Relaxed structures from a DFT study of TaI5 adsorbed on Si-terminated TaSi2(10-12) precovered with 6.5 I per nm²

They can include metastable forms and reference structures, such as a clean host or a free molecule. Learned potentials proposed many of the starting structures, and made any amorphous part.

A slab (I15Si60Ta28), relaxed in rev-vdW-DF2 with the first 45 atoms held:
103
Lattice="14.3049 0 0 -4.6427 10.6756 0 0 0 30" pbc="T T F"
Si 10.787 1.638 6
Si 6.519 2.264 6.038
Si -0.298 5.197 6
Si 9.74 5.822 6.038
Si 2.923 8.755 6
Si -1.344 9.381 6.038
Si 13.721 0.529 6.488
Si 2.636 4.087 6.488
Si 5.857 7.646 6.488
Ta 8.317 0.564 6.88
Si 4.068 1.101 6.86
Ta 11.538 4.123 6.88
Si 7.289 4.66 6.86
Ta 0.454 7.681 6.88
Si 10.509 8.218 6.86
Ta 0.257 3.004 7.31
Ta 3.478 6.563 7.31
Ta 6.698 10.121 7.31
Ta 1.67 0.107 7.74
Ta 4.891 3.665 7.74
Ta 8.112 7.224 7.74
Si 9.069 3.049 7.759
Si -2.015 6.607 7.759
Si 1.205 10.166 7.759
Si 12.182 1.921 8.132
Si 1.098 5.48 8.132
Si 4.319 9.038 8.132
Si 6.761 2.045 8.581
Si 2.493 2.671 8.62
Si 9.981 5.604 8.581
Si 5.714 6.229 8.62
Si -1.103 9.162 8.581
Si 8.935 9.788 8.62
Si 9.695 0.936 9.069
Si -1.389 4.494 9.069
Si 1.831 8.053 9.069
Si 0.042 1.508 9.442
Si 3.263 5.067 9.442
Si 6.483 8.625 9.442
Ta 4.291 0.971 9.461
Ta 7.512 4.53 9.461
Ta 10.733 8.088 9.461
Ta 10.536 3.411 9.891
Ta -0.548 6.97 9.891
Ta 2.672 10.528 9.891
Ta 11.955 0.527 10.275
Si 5.057 3.468 10.3
Ta 0.858 4.087 10.277
Si 8.264 6.998 10.323
Ta 4.096 7.643 10.298
Si -2.811 10.555 10.318
Si 8.195 2.319 10.682
Si 11.396 5.877 10.692
Si 0.319 9.422 10.684
Si 12.765 3.093 11.141
Si 1.706 6.613 11.145
Si 4.921 10.198 11.136
Si 2.574 2.402 11.172
Si 9.088 9.547 11.224
Si 5.891 6.039 11.296
Si 5.74 1.286 11.682
Si 8.897 4.903 11.721
Si -2.197 8.437 11.759
Ta 0.221 1.412 11.979
Ta 6.704 8.532 11.998
Ta 3.486 4.957 12.087
Si 10.395 1.886 12.207
Si -0.663 5.429 12.193
Si 2.541 9.002 12.161
Ta 3.318 0.199 12.437
Ta 6.527 3.781 12.373
Ta 9.735 7.35 12.408
Ta 7.958 0.838 12.804
Ta 11.149 4.393 12.814
Ta 0.087 7.945 12.811
Si 12.22 0.395 12.892
Si 4.146 2.588 12.929
Si 1.121 3.918 12.931
Si 4.372 7.603 12.947
Si -3.7 9.915 13.092
Si 7.403 6.299 13.297
Si 8.779 3.177 13.527
Si -2.25 6.677 13.514
Si 0.976 10.249 13.519
Si -1.147 2.941 13.725
Si 5.36 10.153 13.746
Si 2.182 6.684 13.768
I 4.89 4.19 14.739
I 9.608 8.694 15.067
I 2.825 0.897 15.232
I 6.88 0.512 15.506
I 10.095 4.034 15.53
I -0.971 7.576 15.53
I 7.039 6.472 15.899
I -0.679 2.542 16.185
I 5.892 10.197 16.235
I 2.65 6.624 16.298
I 5.687 2.733 18.532
I 0.479 9.716 18.727
I -3.206 10.349 18.743
I 2.051 3.362 18.89
Ta 3.589 1.199 19.326
I 3.728 1.188 21.927

A slab (I15Si60Ta28), relaxed in rev-vdW-DF2 with the first 45 atoms held:
103
Lattice="14.3049 0 0 -4.6427 10.6756 0 0 0 30" pbc="T T F"
Si 10.787 1.638 6
Si 6.519 2.264 6.038
Si -0.298 5.197 6
Si 9.74 5.822 6.038
Si 2.923 8.755 6
Si -1.344 9.381 6.038
Si 13.721 0.529 6.488
Si 2.636 4.087 6.488
Si 5.857 7.646 6.488
Ta 8.317 0.564 6.88
Si 4.068 1.101 6.86
Ta 11.538 4.123 6.88
Si 7.289 4.66 6.86
Ta 0.454 7.681 6.88
Si 10.509 8.218 6.86
Ta 0.257 3.004 7.31
Ta 3.478 6.563 7.31
Ta 6.698 10.121 7.31
Ta 1.67 0.107 7.74
Ta 4.891 3.665 7.74
Ta 8.112 7.224 7.74
Si 9.069 3.049 7.759
Si -2.015 6.607 7.759
Si 1.205 10.166 7.759
Si 12.182 1.921 8.132
Si 1.098 5.48 8.132
Si 4.319 9.038 8.132
Si 6.761 2.045 8.581
Si 2.493 2.671 8.62
Si 9.981 5.604 8.581
Si 5.714 6.229 8.62
Si -1.103 9.162 8.581
Si 8.935 9.788 8.62
Si 9.695 0.936 9.069
Si -1.389 4.494 9.069
Si 1.831 8.053 9.069
Si 0.042 1.508 9.442
Si 3.263 5.067 9.442
Si 6.483 8.625 9.442
Ta 4.291 0.971 9.461
Ta 7.512 4.53 9.461
Ta 10.733 8.088 9.461
Ta 10.536 3.411 9.891
Ta -0.548 6.97 9.891
Ta 2.672 10.528 9.891
Ta 11.943 0.528 10.276
Si 5.042 3.44 10.322
Ta 0.875 4.085 10.295
Si 8.273 6.997 10.317
Ta 4.091 7.644 10.276
Si -2.806 10.585 10.3
Si 8.175 2.319 10.69
Si 11.404 5.864 10.682
Si 0.331 9.436 10.685
Si 12.791 3.053 11.143
Si 1.699 6.641 11.139
Si 4.902 10.209 11.14
Si 5.867 5.989 11.225
Si 9.015 9.518 11.173
Si 2.67 2.48 11.298
Si 5.676 1.345 11.722
Si -2.124 8.401 11.684
Si 8.886 4.879 11.759
Ta 3.483 4.975 11.998
Ta 6.661 8.528 11.98
Ta 0.266 1.398 12.088
Si 10.422 1.869 12.189
Si -0.679 5.443 12.163
Si 2.53 9.004 12.207
Ta 3.305 0.222 12.377
Ta 6.514 3.791 12.406
Ta 9.757 7.313 12.438
Ta 7.931 0.834 12.811
Ta 11.172 4.383 12.806
Ta 0.092 7.954 12.812
Si 12.209 0.362 12.932
Si 1.158 4.043 12.941
Si 4.355 7.515 12.895
Si -3.718 9.703 12.93
Si 7.383 6.357 13.095
Si 4.182 2.742 13.295
Si 8.836 3.118 13.507
Si -2.248 6.686 13.52
Si 0.915 10.295 13.53
Si 5.307 10.074 13.726
Si -1.028 3.143 13.763
Si 2.141 6.601 13.752
I 1.671 0.611 14.757
I 6.39 5.128 15.068
I 9.272 7.945 15.232
I 6.887 0.499 15.52
I 10.139 3.986 15.526
I -1.013 7.622 15.52
I 3.803 2.93 15.881
I 2.666 6.655 16.243
I 5.781 9.691 16.199
I -0.52 3.174 16.284
I -0.373 10.196 18.41
I 9.117 10.339 18.377
I -2.848 7.5 19.197
I 1.953 2.242 19.496
Ta -2.806 10.203 19.546
I -2.878 10.055 22.168

A slab (I15Si60Ta28), relaxed in rev-vdW-DF2 with the first 45 atoms held:
103
Lattice="14.3049 0 0 -4.6427 10.6756 0 0 0 30" pbc="T T F"
Si 10.787 1.638 6
Si 6.519 2.264 6.038
Si -0.298 5.197 6
Si 9.74 5.822 6.038
Si 2.923 8.755 6
Si -1.344 9.381 6.038
Si 13.721 0.529 6.488
Si 2.636 4.087 6.488
Si 5.857 7.646 6.488
Ta 8.317 0.564 6.88
Si 4.068 1.101 6.86
Ta 11.538 4.123 6.88
Si 7.289 4.66 6.86
Ta 0.454 7.681 6.88
Si 10.509 8.218 6.86
Ta 0.257 3.004 7.31
Ta 3.478 6.563 7.31
Ta 6.698 10.121 7.31
Ta 1.67 0.107 7.74
Ta 4.891 3.665 7.74
Ta 8.112 7.224 7.74
Si 9.069 3.049 7.759
Si -2.015 6.607 7.759
Si 1.205 10.166 7.759
Si 12.182 1.921 8.132
Si 1.098 5.48 8.132
Si 4.319 9.038 8.132
Si 6.761 2.045 8.581
Si 2.493 2.671 8.62
Si 9.981 5.604 8.581
Si 5.714 6.229 8.62
Si -1.103 9.162 8.581
Si 8.935 9.788 8.62
Si 9.695 0.936 9.069
Si -1.389 4.494 9.069
Si 1.831 8.053 9.069
Si 0.042 1.508 9.442
Si 3.263 5.067 9.442
Si 6.483 8.625 9.442
Ta 4.291 0.971 9.461
Ta 7.512 4.53 9.461
Ta 10.733 8.088 9.461
Ta 10.536 3.411 9.891
Ta -0.548 6.97 9.891
Ta 2.672 10.528 9.891
Ta 11.954 0.524 10.274
Si 5.062 3.457 10.313
Ta 0.864 4.088 10.278
Si 8.265 7 10.322
Ta 4.093 7.635 10.282
Si -2.8 10.569 10.323
Si 8.184 2.314 10.692
Si 11.393 5.875 10.692
Si 0.317 9.432 10.69
Si 12.77 3.091 11.142
Si 1.698 6.633 11.137
Si 4.915 10.185 11.138
Si 2.614 2.413 11.195
Si 9.094 9.552 11.231
Si 5.873 6.02 11.322
Si 5.694 1.322 11.743
Si 8.888 4.897 11.742
Si -2.198 8.454 11.766
Ta 0.235 1.421 11.979
Ta 3.471 4.949 11.995
Ta 6.708 8.528 11.992
Si 10.403 1.875 12.199
Si -0.668 5.419 12.185
Si 2.546 8.986 12.159
Ta 6.524 3.769 12.422
Ta 9.734 7.348 12.408
Ta 3.32 0.224 12.461
Ta 7.962 0.807 12.814
Ta 11.157 4.386 12.813
Ta 0.087 7.935 12.8
Si 12.237 0.399 12.889
Si 1.136 3.92 12.918
Si 4.367 7.519 12.933
Si 4.135 2.702 13.087
Si -3.695 9.927 13.11
Si 7.377 6.305 13.312
Si 8.798 3.145 13.53
Si -2.25 6.679 13.499
Si 0.982 10.226 13.524
Si -1.131 2.957 13.741
Si 2.111 6.518 13.737
Si 5.4 10.166 13.738
I 5.414 3.597 15.117
I 9.615 8.68 15.063
I 2.825 0.768 15.262
I 7.006 0.225 15.544
I 10.066 4.084 15.524
I -0.959 7.543 15.518
I 6.902 6.608 15.836
I -0.596 2.682 16.209
I 2.553 6.155 16.217
I 6.019 10.364 16.218
I 10.238 6.661 18.592
I -3.369 10.294 18.698
I 0.273 9.483 18.867
I -0.51 5.851 19.308
Ta -1.968 8.116 19.494
I -2.25 8.301 22.076

A slab (I15Si60Ta28), relaxed in rev-vdW-DF2 with the first 45 atoms held:
103
Lattice="14.3049 0 0 -4.6427 10.6756 0 0 0 30" pbc="T T F"
Si 10.787 1.638 6
Si 6.519 2.264 6.038
Si -0.298 5.197 6
Si 9.74 5.822 6.038
Si 2.923 8.755 6
Si -1.344 9.381 6.038
Si 13.721 0.529 6.488
Si 2.636 4.087 6.488
Si 5.857 7.646 6.488
Ta 8.317 0.564 6.88
Si 4.068 1.101 6.86
Ta 11.538 4.123 6.88
Si 7.289 4.66 6.86
Ta 0.454 7.681 6.88
Si 10.509 8.218 6.86
Ta 0.257 3.004 7.31
Ta 3.478 6.563 7.31
Ta 6.698 10.121 7.31
Ta 1.67 0.107 7.74
Ta 4.891 3.665 7.74
Ta 8.112 7.224 7.74
Si 9.069 3.049 7.759
Si -2.015 6.607 7.759
Si 1.205 10.166 7.759
Si 12.182 1.921 8.132
Si 1.098 5.48 8.132
Si 4.319 9.038 8.132
Si 6.761 2.045 8.581
Si 2.493 2.671 8.62
Si 9.982 5.604 8.581
Si 5.714 6.229 8.62
Si -1.103 9.162 8.581
Si 8.935 9.788 8.62
Si 9.695 0.936 9.069
Si -1.389 4.494 9.069
Si 1.831 8.053 9.069
Si 0.042 1.508 9.442
Si 3.263 5.067 9.442
Si 6.483 8.625 9.442
Ta 4.291 0.971 9.461
Ta 7.512 4.53 9.461
Ta 10.733 8.088 9.461
Ta 10.536 3.411 9.891
Ta -0.548 6.97 9.891
Ta 2.672 10.528 9.891
Ta 11.955 0.524 10.274
Si 5.061 3.457 10.312
Ta 0.864 4.088 10.279
Si 8.266 7 10.323
Ta 4.093 7.636 10.283
Si -2.8 10.567 10.324
Si 8.184 2.315 10.691
Si 11.394 5.875 10.693
Si 0.316 9.431 10.69
Si 12.77 3.092 11.142
Si 1.697 6.632 11.138
Si 4.916 10.185 11.136
Si 2.612 2.412 11.195
Si 9.094 9.55 11.232
Si 5.873 6.021 11.32
Si 5.696 1.32 11.74
Si 8.888 4.898 11.742
Si -2.198 8.452 11.768
Ta 0.234 1.42 11.979
Ta 3.471 4.95 11.995
Ta 6.707 8.527 11.992
Si 10.402 1.876 12.2
Si -0.668 5.421 12.187
Si 2.546 8.986 12.159
Ta 6.523 3.77 12.42
Ta 9.735 7.347 12.41
Ta 3.321 0.223 12.463
Ta 7.963 0.808 12.811
Ta 11.155 4.388 12.815
Ta 0.087 7.935 12.804
Si 12.233 0.396 12.888
Si 1.134 3.918 12.922
Si 4.366 7.52 12.933
Si 4.137 2.699 13.079
Si -3.693 9.927 13.11
Si 7.375 6.303 13.314
Si 8.795 3.148 13.531
Si -2.247 6.68 13.507
Si 0.984 10.227 13.524
Si -1.145 2.938 13.737
Si 2.112 6.524 13.733
Si 5.392 10.158 13.738
I 5.393 3.598 15.112
I 9.601 8.682 15.062
I 2.827 0.757 15.27
I 7.007 0.244 15.529
I 10.066 4.086 15.531
I -0.967 7.556 15.526
I 6.908 6.587 15.845
I -0.618 2.602 16.195
I 2.579 6.174 16.211
I 5.988 10.335 16.222
I 0.609 9.247 18.708
I 2.439 2.975 18.793
I -3.048 10.005 18.801
I 6.069 2.191 18.938
Ta 3.813 0.754 19.421
I 3.784 0.68 22.024
